Simulation summary

[DFT-PBEsol] cubic CrRh3 in Pm-3m, #221: ΔEf = -0.12 eV atom⁻¹